Simulation summary

Ba2FeNbO6 (Fm-3m) | GW (G₀W₀@r2SCAN) | calculated band gap 3.2 eV